We ran PBEsol on Ni substituting for Ti at the (113) twin boundary in C54 TiSi2 (1.4 solute atoms per nm², with a the shortest axis and c the longest) (remark: not checked against measurements) and found that its most-stable-site segregation energy, bulk TiSi$_{2}$ same-site reference, negative when bound is -1.80 eV.